| Crystal | Symmetry | System | Functional | Remark | Result | observed |
|---|---|---|---|---|---|---|
| Mg4S2I3Br | Cm | - | r2SCAN+D3(BJ)-ATM | - | static dielectric constant 9.6 | - |
| GeAs4S7 | P-3m1 | on the lattice of GeSb4S7 | HSE06 hybrid DFT | - | electron band mass 0.20 m_0 | - |
| MnGaGe | P4/nmm | +2% biaxial strain in the (001) plane | SOGGA | - | magnetic moment per atom 0.56 μ_B/atom | unstrained MnGaGe (Cu2Sb type, P4/nmm): saturation moment per atom 0.553 μB |
| Sc3P2Bi | P63/mmc | - | r2SCAN meta-GGA | - | mean atomic volume 21.2 Å³/atom | - |
| SrCa3Zr2S4Te4 | Amm2 | - | SevenNet-l3i5 (machine-learned potential) | - | mean atomic volume 28.7 Å³/atom | - |
| Lu2CN2O2 | P-3m1 | - | SevenNet-l3i5 (machine-learned potential) | - | frequency of the lowest Γ-point optical mode (negative values denote imaginary frequencies) 92.31 cm⁻¹ | - |
| NbMo | Pm-3m | - | r2SCAN meta-GGA | - | c44 56.17 GPa; ν_VRH 0.344; longitudinal wave velocity of the polycrystalline aggregate 5.914 km/s; transverse acoustic velocity v_T in polycrystalline form 2.885 km/s; Debye temperature (elastic) 377.7 K | Nb0.5Mo0.5 (alloy, bcc, Im-3m): Debye temperature 380 K (calorimetric) |
| MgSnF6 | P-31c | - | HSE06 hybrid DFT | - | strong optical absorption onset E_onset at 10 μm⁻¹ 8.131 eV; R at 589 nm 2.635 %; n(589 nm) 1.387; optical constant k at λ = 589 nm 0.000; n(193 nm) 1.476; optical constant k at λ = 193 nm 0.000 | - |
| La2Zn5Ga3 | P-4m2 | - | WC | - | calculated VBM–CBM gap 0.00 eV | - |
| YFeO3 | R-3c | - | r2SCAN meta-GGA | - | magnetic moment per atom 0.99 μ_B/atom | - |
| ZnSnSe | P3m1 | - | HSE06 hybrid DFT | - | mean atomic volume 22.6 Å³/atom | - |
| NiGaO3 | P63/mmc | - | SCAN+rVV10 | doubtful: it includes the strain energy of another functional's geometry | E_form -1.57 eV/atom | - |